Computed values

When SnS (Pnma) is measured, the formation enthalpy is -100 kJ/mol (298 K). With PET-OMAD-S (machine-learned potential), we obtain for the tin sulfide SnS [P4_2/mmc] a heat of formation of -0.2 eV per atom. With r²SCAN, we obtain for the Nb-W-Al compound NbWAl6 [Cmmm] a heat of formation of -0.3 eV per atom. With PBE, we obtain for the lanthanum cadmium germanide LaCdGe [P6_3mc] (remark: doubtful: it includes the strain energy of another functional's geometry) a heat of formation of -0.5 eV per atom. With MACE-MPA-0 (machine-learned potential), we obtain for Rb2Na [P-3m1] a heat of formation of 0.0 eV per atom. Calculations on the Pt-Cu-In compound Pt2CuIn [P4/mmm] with r²SCAN yield a heat of formation of -0.4 eV per atom. With PBE, we obtain for the titanium ruthenium carbide Ti2RuC [P6_3/mmc] (remark: doubtful: it includes the strain energy of another functional's geometry) a heat of formation of -0.6 eV per atom. Calculations on the lanthanum yttrium ruthenium boride LaYRu6B4 [P6/mmm] with PET-OMAD-S (machine-learned potential) yield a heat of formation of -0.4 eV per atom. With PBE, we obtain for YScP2O8 [I-4m2] a heat of formation of -2.9 eV per atom. With MACE-MPA-0 (machine-learned potential), we obtain for the tantalum niobium nitride Ta2NbN3 [P-62m] a heat of formation of -1.0 eV per atom. Calculations on Sr3Ga3SiGe2H3 [R3] with r²SCAN (remark: doubtful: it includes the strain energy of another functional's geometry) yield a heat of formation of -0.5 eV per atom. With PBEsol, we obtain for the beryllium cadmium zinc telluride BeCdZnTe3 [P3m1] a heat of formation of -0.3 eV per atom. Calculations on MoGeSi [I4mm] with PBEsol yield a heat of formation of -0.4 eV per atom. Calculations on TiSiC2 [P-4m2] with r²SCAN (remark: doubtful: it includes the strain energy of another functional's geometry) yield a heat of formation of -0.2 eV per atom. With PBEsol, we obtain for half-Heusler LuNiSb [F-43m] a heat of formation of -0.9 eV per atom. Calculations on HfNb3C4 [Pm-3m] with PET-OMAD-S (machine-learned potential) yield a heat of formation of -0.7 eV per atom. With LDA, we obtain for the yttrium scandium nitride YScN2 [P3m1] a heat of formation of -2.0 eV per atom.